Compound  Symmetry  Theory  Remark  Volume [Å³ per atom]
Fe8 Pd3 V1  Pmmm, #47  DFT-PBEsol  doubtful  12